Computed values

We ran DD-RSH-CAM on S_O in PZT 50/50 (R3m) (9b site, 1 Ti and 1 Zr neighbors at an average distance of 2.05 Å) (remark: a further charge may be stable) and found that its highest stable charge is 6 e and its lowest stable charge is 0.00 e. When the band of the O-H stretch of weakly hydrogen-bonded OH bonded to Si (4 modes per cell) on (101)-oriented alpha-cristobalite SiO₂ with 4.9 Q3 Si-OH surface sites per nm² (supercell cross-section 1.6 nm²) is calculated with r2SCAN+rVV10 (remark: not checked against measurements), the infrared intensity (per cell, field normal to the surface) is 74 km/mol. When ilmenite-structured LaYO₃ (relaxed to zero stress, R3̄ symmetry) is calculated with HSE06 on r2SCAN+rVV10 geometries (remark: not checked against measurements; the ilmenite-type cell's phonons weren't tested), the calculated band gap is 5.5 eV. When the band of the antisymmetric deformation of SiH3 bonded to Si (2 modes per cell) at the reacting site after the step SiH4(g) → SiH3* + H* (at the two atoms of one dimer (bare Si and bare Si)) on bare Si(001) slab with the (2×1) reconstruction (supercell cross-section 2.4 nm²) is calculated with DFT-PBEsol (remark: not checked against measurements; the product may have lower forms; rough, from few k-points), the infrared intensity (per cell, summed over both in-plane directions) is 79 km/mol. When interstitial H near the interfaces of the Hf₀.₅Zr₀.₅O₂/SiO₂ stack on Si(001) (1.4 Å into the amorphous Hf0.5Zr0.5O2 from interface 3, the second interface of SiO2 with Hf0.5Zr0.5O2, bonded to 1 O at charge +1, bonded to 1 Hf + 1 Zr at charge -1, Fermi level at the VBM of Si, against H2 molecules) is calculated with hybrid DFT (HSE06) (remark: one site in one model; not converged with the cell's size; not checked against measurements), the formation energy (charge -1) is 0.58 eV. When a reaction intermediate of W(CO)₅ + CH₄ → WH(CH₃)(CO)₅ (oxidative addition, gas phase) (singlet state, off-pathway, with both old and new bonds present) is calculated with ωB97X-D3(BJ), the C-H distance (bond that the reaction breaks) is 1.12 Å, the C-H Mayer bond order (bond that the reaction breaks) is 0.88, the W-C distance (bond that the reaction forms) is 2.76 Å, the W-C Mayer bond order (bond that the reaction forms) is 0.20, the W-H distance (bond that the reaction forms) is 2.19 Å and the W-H Mayer bond order (bond that the reaction forms) is 0.11. We ran RPBE//rev-vdW-DF2 on the reaction Si(CH3)(OC(CH3)(CHC(CH3)(O)))* → acac* + SiCH3* on Ir(111) (acac: acetylacetonate) and found that its activation barrier from the adsorbed reactant is 0.59 eV. We ran transition-state theory on optB88-vdW//r2SCAN+rVV10 on the reaction CF3C2H4SH → C3H4F3S* + H* (by C-H scission) on bare W(110) (1.13 nm² cell, gas at 10 Pa) (remark: r2SCAN+rVV10 missed its lab check on sticking probabilities; with estimated vibrations) and found that its log10 of the net rate per site in s⁻¹, ignoring competing reactions (150 °C) is 4.1, its log10 of the net rate per site in s⁻¹, ignoring competing reactions (250 °C) is 4.3, its log10 of the net rate per site in s⁻¹, ignoring competing reactions (350 °C) is 4.3 and its log10 of the net rate per site in s⁻¹, ignoring competing reactions (450 °C) is 4.1. When Va_Ga in monoclinic gallium oxide (4-coordinate Ga site, mean Ga–O bond length 1.84 Å, spin-only moments 1 μB (charge -2) and 0 μB (charge -3), charge -2 in a higher-lying local minimum) is calculated with DD-r2SCAN (remark: one charge is never the lowest (negative U); such values missed their lab check), the vertical emission energy if radiative (electron capture at charge -2) is 1.41 eV and the vertical photoionization energy (electron release from charge -3) is 4.17 eV. We ran rev-vdW-DF2 on Al(CH3CH(CH3)O)(N(CH3)2)2 adsorbed on Al-terminated γ-TiAl(110) (remark: this method missed its lab check on binding energies) and found that its harmonic free energy of adsorption at 10 Pa (200 °C) is -1.35 eV, its harmonic free energy of adsorption at 10 Pa (300 °C) is -0.99 eV and its harmonic free energy of adsorption at 10 Pa (400 °C) is -0.64 eV. When Fe on B's site in zinc-blende BP (F-43m) is calculated with r2SCAN with HSE06 band edges (remark: less sure for a partly filled d or f shell; this method missed its lab check), the transition level above valence band (+1/0) is 0.85 eV, the transition level below conduction band (+1/0) is 1.12 eV, the transition level above valence band (0/-1) is 1.77 eV and the transition level below conduction band (0/-1) is 0.19 eV. We ran RPBE//rev-vdW-DF2 on the splitting of adsorbed Ta(CH₃)Cl into adsorbed Ta(CH₃) and one chlorine adatom on the nitrogen-terminated (101̄1) plane of epsilon-phase TaN and found that its activation barrier from the adsorbed reactant is 0.67 eV.